crystal; symmetry; system; theory; remark; result; experiment
AgSn5Sb4; No. 139; -; BEEF-vdW; -; calculated E_gap 0.00 eV; -
RuCoNi2Al4; No. 123; neutral V(Al) center, 32-atom host supercell; PBEsol; -; "D(E) averaged from about 0.4 eV below to about 0.4 eV above EF 0.408 states/eV per atom; degree of spin polarisation around EF 4.00 %; total magnetization of the cell 1.726 μ_B; max. atomic spin moment ms 0.439 μ_B"; -
Hf2NbGa; No. 123; -; HSE06; -; "D(E) averaged from about 0.2 eV below to about 0.2 eV above EF 0.795 states/eV per atom; mean carrier speed at the Fermi energy 4.458 10⁵ m/s"; -
In2Ga3AlAs6; No. 115; Hg(Ga) center (site 2 of 2), 1 of 6 replaced; PBEsol; -; ΔE_sub 1.30 eV; -
GeSiCSn; No. 26; -; PBEsol; -; D(E) averaged from about 0.4 eV below to about 0.4 eV above EF 0.089 states/eV per atom; -
hexagonal close-packed Sn (10-11) surface; -; 10.2-Å-thick slab; r2SCAN; -; work function φ 4.25 eV; Sn (γ): work function 4.38 eV (outgassed surface, photoelectric threshold)
MgRh4Se8; No. 216; -; PET-MAD-S 1.6 (machine-learned potential); -; "aggregate compressional wave velocity VP 3.293 km/s; polycrystalline transverse sound velocity 1.496 km/s; θD from the mean sound velocity 178.0 K"; -
Li3LaAs2; -; (10-10) film, about 11 Å thick, with Cu for the outermost Li; MS-PBEl; -; CBM depth below vacuum 4.33 eV; -
ordered K0.5Na0.5C (010) surface; No. 62; 5.4-Å-thick slab; PBEsol; -; surface energy γ 0.39 J m-2; -
Li5NBr2; Immm; Te substituting for Br, 1 in 8; r2SCAN; -; "calculated largest gap near EF 2.483 eV; calculated occupied-unoccupied gap 0.043 eV"; -
MgZn5S2Se4; Cm; -; PET-OMAD-S (machine-learned potential); -; "shear modulus (VRH average) 26.15 GPa; aggregate Young's modulus Y (VRH) 68.94 GPa; Poisson's ratio νH in the Hill approximation 0.318; aggregate compressional wave velocity VP 4.606 km/s; polycrystalline transverse sound velocity 2.377 km/s; θD from the mean sound velocity 283.4 K"; -
BaZn2Bi2; I4/mmm; (100) surface, 10.0 Å film; r2SCAN+D3(BJ)-ATM; -; work function φ 3.69 eV; -
CaBe2Ge2-type SrPd2Sb2 (100) surface; -; 6.9-Å-thick slab; MS-B86bl; -; calculated E_gap 0.00 eV; bulk SrPd2Sb2 (CaBe2Ge2 type, P4/nmm): band gap 0 eV (a metal, no gap)
Ca8Rh (111) surface; No. 225; 6.4-Å-thick slab; r2SCAN+SOC; -; surface energy γ 0.42 J m-2; -
YbFe2; No. 194; -; PBEsol; -; "unit cell dimension a 4.956 Å; c-axis lattice parameter 8.089 Å"; -
ordered Sc0.5In0.5N (100) surface; No. 51; 11.3-Å-thick slab; MACE-MPA-0 (machine-learned potential); -; surface energy γ 1.59 J m-2; -
PtZn7Ag; No. 42; -; r2SCAN; -; "D(E) averaged from about 0.4 eV below to about 0.4 eV above EF 0.234 states/eV per atom; formation energy referenced to the I4/mmm phases of PtZn8 and PtAg8 -17.77 meV/atom"; -
VRuIr6; P4/mmm; neutral V-on-Ru antisite, 32-atom cell; HSE06; -; D(E) averaged from about 0.4 eV below to about 0.4 eV above EF 0.630 states/eV per atom; -
GaAl5P6; No. 146; neutral V(Al) center (site 2 of 3), 48-atom host supercell; mBJ; -; "total magnetization of the cell 3 μ_B; max. atomic spin moment ms 0.315 μ_B"; -
In2AlAsSb2; F222; -; HSE06; -; D(E) averaged from about 0.4 eV below to about 0.4 eV above EF 0.318 states/eV per atom; -
TiV2Ru; F-43m; (110) surface, 8.5 Å film; r2SCAN; -; D(E) averaged from about 0.2 eV below to about 0.2 eV above EF 1.178 states/eV per atom; -
AgCuHgGeTe4; I-4; neutral Ag vacancy, 32-atom cell, from the pure elements; mBEEF; doubtful: it includes the strain energy of another functional's geometry; E_form 0.73 eV; -
ZrAuIn; No. 216; Tl(In) center, 1 of 8 replaced; r2SCAN; -; "calculated largest gap near EF 0.578 eV; calculated occupied-unoccupied gap 0.578 eV"; -
Ti2TaCu6; No. 191; -; HSE06; -; D(E) averaged from about 0.2 eV below to about 0.2 eV above EF 0.393 states/eV per atom; -